DFT results

Calculations on alumina with a largely disordered HfOs overlayer with DFT-r2SCAN (remark: a learned potential made the glass) yield a work function of the metal surface exposed by separating the interface of 3.629 eV and an unrelaxed W_sep of 4.733 J/m^2.
With DFT-r2SCAN, we obtain for zirconia with a crystalline AuNb overlayer (remark: a learned potential made the glass) a work function of the metal surface exposed by separating the interface of 4.168 eV and an unrelaxed W_sep of 2.860 J/m^2.
Calculations on crystalline ZrC on amorphous HfO2 with 4.5 O/nm² between them with DFT-r2SCAN (remark: a learned potential made the glass) yield a work function of the metal surface exposed by separating the interface of 4.574 eV.
Calculations on hafnium oxide with a largely disordered Hf3Pt overlayer, interfacial oxygen 7 nm⁻² with DFT-r2SCAN (remark: a learned potential made the glass) yield a work function of the metal surface exposed by separating the interface of 3.846 eV.
Calculations on crystalline TaWC2 on amorphous HfO2 with 2 O/nm² between them with DFT-r2SCAN (remark: a learned potential made the glass) yield a work function of the metal surface exposed by separating the interface of 5.600 eV and an unrelaxed W_sep of 3.669 J/m^2.
Calculations on alumina with a crystalline Pt3W overlayer, interfacial oxygen 4.5 nm⁻² with DFT-r2SCAN (remark: a learned potential made the glass) yield a work function of the metal surface exposed by separating the interface of 6.121 eV and an unrelaxed W_sep of 2.319 J/m^2.
Calculations on crystalline Nb3VN4 on amorphous HfO2 with 4.5 O/nm² between them with DFT-r2SCAN (remark: a learned potential made the glass) yield a work function of the metal surface exposed by separating the interface of 5.783 eV.
Calculations on alumina with a crystalline TaZrN2 overlayer, interfacial oxygen 2 nm⁻² with DFT-r2SCAN (remark: a learned potential made the glass) yield a work function of the metal surface exposed by separating the interface of 5.107 eV and an unrelaxed W_sep of 2.022 J/m^2.
Calculations on alumina with a crystalline Ti3WN4 overlayer with DFT-r2SCAN (remark: a learned potential made the glass) yield a work function of the metal surface exposed by separating the interface of 3.075 eV and an unrelaxed W_sep of 1.391 J/m^2.
With DFT-r2SCAN, we obtain for largely disordered ScY on amorphous ZrO2 with 2 O/nm² between them (remark: a learned potential made the glass) a work function of the metal surface exposed by separating the interface of 3.106 eV and an unrelaxed W_sep of 5.335 J/m^2.
With DFT-r2SCAN, we obtain for hafnium oxide with a largely disordered SrZr overlayer, interfacial oxygen 7 nm⁻² (remark: a learned potential made the glass) a work function of the metal surface exposed by separating the interface of 2.966 eV.
With DFT-r2SCAN, we obtain for crystalline WAlC2 on amorphous HfO2 with 4.5 O/nm² between them (remark: a learned potential made the glass) a work function of the metal surface exposed by separating the interface of 5.373 eV.